With DFT-r2SCAN, we obtain for monoclinic SrWN₃ (space group C2/m) (at 300 K) a median free path (heat carriers) of 40 nm, a median speed (heat carriers) of 2.5 km/s and a median lifetime (heat carriers) of 14 ps.

With DFT-r2SCAN, we obtain for LiRh3 (space group Imm2) a root mean square Fermi speed of 0.52 ×10⁶ m/s, a coupling weighted logarithmic mean phonon energy of 19 meV, a coupling weighted root mean square phonon energy of 21 meV, a lambda times mean square phonon energy of 180 meV², a phonon energy below which half of lambda lies of 20 meV and a highest phonon energy of 54 meV.

With r2SCAN+rVV10, we obtain for CsPaOS2 (space group P21/m) (at 300 K) a lattice thermal conductivity (a) of 0.63 W/(m K), a lattice thermal conductivity (b) of 2.2 W/(m K) and a lattice thermal conductivity (c) of 0.34 W/(m K).

With r2SCAN+rVV10 and r2SCAN, we obtain for orthorhombic ordered Mg₀.₅Zn₀.₅Se (space group Pmc2₁) a largest longitudinal e of 0.26 C/m², a largest longitudinal d of 4.5 pC/N, a largest shear d of 8.2 pC/N, a size of hydrostatic d of 0.3 pC/N, a largest longitudinal g of 60.9 mV m/N and a largest thickness coupling k2 of 0.9 %.

With DFT-r2SCAN, we obtain for TlPd3O4 (space group Fm-3m) (at 300 K) a cubic forces at classical thermal displacements percent of harmonic of 14, a four phonon percent of heat carrying phonons scattering of 14 and a tunnelling percent of conductivity of 2.

Calculations on monoclinic ordered ZnSiAs₀.₅P₁.₅ (space group C2) with r2SCAN+SOC yield a undoped Seebeck coefficient (900 K) of -74 μV/K.

With r2SCAN+SOC, we obtain for holes in Cd(OH)2 (space group Cm) a Seebeck coefficient at 300 K (doping 1e+18 per cm³) of 772 μV/K, a Seebeck coefficient at 300 K (doping 1e+19 per cm³) of 574 μV/K, a Seebeck coefficient at 300 K (doping 1e+20 per cm³) of 378 μV/K and a Seebeck coefficient at 300 K (doping 1e+21 per cm³) of 195 μV/K.

Calculations on L21 Pd₂HfAl with DFT-r2SCAN yield a highest mode slope of 3.1 cm-1/GPa, a highest mode Gruneisen parameter of 2.26, a least Gruneisen parameter of modes from 50 cm-1 of 2.26 and a bulk modulus of 170 GPa.

Calculations on AgCd2AlO4 (space group I-42m) with DFT-r2SCAN yield a volume of 14 Å³/atom.

Calculations on monoclinic Li₂NbO₃ (space group C2/m) with DFT-r2SCAN yield a mean longitudinal polar phonon of 70 meV.

As measured, Cu3SbSe4 (I-42m) has a linear thermal expansion coefficient of 12.4 10⁻⁶/K (300 K). With DFT-r2SCAN, we obtain for permingeatite (Cu₃SbSe₄) a mean linear thermal expansion (100 K) of 6.5 ppm/K, a mean linear thermal expansion (200 K) of 10.0 ppm/K, a mean linear thermal expansion (300 K) of 11.0 ppm/K, a mean linear thermal expansion (400 K) of 11.4 ppm/K, a mean linear thermal expansion (500 K) of 11.6 ppm/K and a mean linear thermal expansion (700 K) of 11.9 ppm/K.

With DFT-r2SCAN, we obtain for diamond-cubic germanium (space group Fd3̄m) a band gap's slope at 300 K (by vibrations at a fixed lattice) of -0.19 meV/K, a band gap's zero point shift (by vibrations at a fixed lattice) of -25 meV and a band gap's shift at 300 K (by vibrations at a fixed lattice) of -67 meV.

Calculations on monoclinic yttrium sesquitelluride (Y₂Te₃) (space group C2/m) (at 300 K) with r2SCAN+rVV10 yield a cubic forces at classical thermal displacements percent of harmonic of 19, a four phonon percent of heat carrying phonons scattering of 5 and a tunnelling percent of conductivity of 4.

Calculations on conduction electrons in trigonal BiB₂O₄F (space group P3₂) with HSE06+SOC yield a highest power factor over relaxation time (300 K) of 6.7 ×10¹⁰ W/(m K² s), a highest power factor over relaxation time (600 K) of 7.9 ×10¹⁰ W/(m K² s) and a highest power factor over relaxation time (900 K) of 8.4 ×10¹⁰ W/(m K² s).

With r2SCAN+rVV10, we obtain for anticotunnite rubidium sulphide (at 300 K) a cubic forces at classical thermal displacements percent of harmonic of 27, a four phonon percent of heat carrying phonons scattering of 19 and a tunnelling percent of conductivity of 21.

Calculations on holes in benitoite-type BaSi₄O₉ with r2SCAN+SOC yield a Seebeck coefficient at 600 K (doping 1e+18 per cm³) of 762 μV/K, a Seebeck coefficient at 600 K (doping 1e+19 per cm³) of 564 μV/K, a Seebeck coefficient at 600 K (doping 1e+20 per cm³) of 366 μV/K and a Seebeck coefficient at 600 K (doping 1e+21 per cm³) of 175 μV/K.